Within r2SCAN+rVV10, the ligand transfer Cl* + Sn(acac)2 → acac* + SnCl(acac), which hands acac to a top Mg atom (originally bonded to 5 Cl) on MgCl2(10-14) facet (1.56 nm² slab cell) (remark: not checked against measurements) is found to have an energy of the most strongly bound state found (relative to the separated reactants) of -1.82 eV and a reaction energy (from the most strongly bound state found to the separated products) of 1.22 eV. Within RPBE//r2SCAN+rVV10, the ligand transfer F* + Sn(acac)2 → acac* + SnF(acac), which hands acac to a top Hf atom (originally bonded to 6 F) on HfF4(100) facet (1.52 nm² slab cell) (remark: not checked against measurements) is found to have an energy of the most strongly bound state found (relative to the separated reactants) of -0.52 eV and a reaction energy (from the most strongly bound state found to the separated products) of -0.14 eV. The ligand transfer F* + Al(C2H5)3 → C2H5* + AlF(C2H5)2, which hands C2H5 to a top Al atom (originally bonded to 6 F) on α-AlF3(01-12) at its sixfold-coordinated site (1.92 nm² slab cell) was studied in ωB97M-V//r2SCAN+rVV10 (remark: not checked against measurements), where its energy of the most strongly bound state found (relative to the separated reactants) equals -2.22 eV. Within RPBE//r2SCAN+rVV10, the ligand transfer F* + SiHCl(CH3)2 → H* + SiFCl(CH3)2, which hands H to a top Al atom (originally bonded to 2 O and 2 F) on (0001) surface of fluorinated α-Al2O3, 10.2 F atoms/nm² (1.37 nm² slab cell) (remark: not checked against measurements; the starting site has a lower form) is found to have an energy of the most strongly bound state found (relative to the separated reactants) of 0.34 eV and a reaction energy (from the most strongly bound state found to the separated products) of -0.07 eV. Within RPBE//r2SCAN+rVV10, the ligand transfer F* + GeCl4 → Cl* + GeFCl3, which hands Cl to a top Zn atom (originally bonded to 5 F) on ZnF2(110) facet (1.65 nm² slab cell) (remark: not checked against measurements) is found to have an energy of the most strongly bound state found (relative to the separated reactants) of 0.19 eV and a reaction energy (from the most strongly bound state found to the separated products) of -0.21 eV. Within ωB97M-V//r2SCAN+rVV10, the ligand transfer F* + TiCl4 → Cl* + TiFCl3, which hands Cl to a top Ga atom (originally bonded to 3 F and 2 O; already with 2 Cl in place of as many F) on fluorinated β-Ga2O3(010), θ(F) = 11.6 nm⁻² (1.37 nm² slab cell) (remark: not checked against measurements; the surface is metastable, as it has a lower form) is found to have an energy of the most strongly bound state found (relative to the separated reactants) of -1.94 eV. Within HSE06-D3(BJ)//r2SCAN+rVV10, the ligand transfer F* + SiBr4 → Br* + SiFBr3, which hands Br to a top Mg atom (originally bonded to 5 F) on MgF2(110) facet (1.58 nm² slab cell) (remark: not checked against measurements) is found to have an energy of the most strongly bound state found (relative to the separated reactants) of -1.31 eV. Within rev-vdW-DF2//r2SCAN+rVV10, the ligand transfer F* + AlCl2(CH3) → Cl* + AlFCl(CH3), which hands Cl to a top Sc atom (originally bonded to 5 F) on fivefold-coordinated site on ScF3(100) (1.62 nm² slab cell) (remark: not checked against measurements) is found to have an energy of the most strongly bound state found (relative to the separated reactants) of -2.88 eV and a reaction energy (from the most strongly bound state found to the separated products) of 2.75 eV. The ligand transfer F* + HCl → Cl* + HF, which hands Cl to a top Ga atom (originally bonded to 5 F) on GaF3(01-12) at its fivefold site (2.01 nm² cell) was studied in HSE06-D3(BJ)//r2SCAN+rVV10 (remark: not checked against measurements), where its energy of the most strongly bound state found (relative to the separated reactants) equals -1.55 eV. The ligand transfer F* + AlCl(CH3)2 → CH3* + AlFCl(CH3), which hands CH3 to a top Ti atom (originally bonded to 4 O and 2 F) on anatase TiO2(101) fluorinated to 10.3 F per nm² (1.16 nm² slab cell) was studied in rev-vdW-DF2//r2SCAN+rVV10 (remark: not checked against measurements), where its energy of the most strongly bound state found (relative to the separated reactants) equals -0.69 eV and its reaction energy (from the most strongly bound state found to the separated products) equals 0.72 eV. Within ωB97M-V//r2SCAN+rVV10, the ligand transfer F* + AlCl(CH3)2 → Cl* + AlF(CH3)2, which hands Cl to a top Zr atom (originally bonded to 5 F and 3 O; already with 2 Cl in place of as many F) on fluorine-terminated m-ZrO2(-111) with a F surface density of 18.0 nm⁻² (1.33 nm² slab cell) (remark: not checked against measurements; the starting surface has a lower form; the surface is metastable, as it has a lower form) is found to have an energy of the most strongly bound state found (relative to the separated reactants) of -1.92 eV. Within RPBE//r2SCAN+rVV10, the ligand transfer F* + TiCl4 → Cl* + TiFCl3, which hands Cl to a top Hf atom (originally bonded to 5 F and 3 O) on fluorinated monoclinic HfO2(-111), with 18.3 F per nm² (1.31 nm² cell) (remark: not checked against measurements; the starting site has a lower form; the surface is metastable, as it has a lower form) is found to have an energy of the most strongly bound state found (relative to the separated reactants) of 0.69 eV.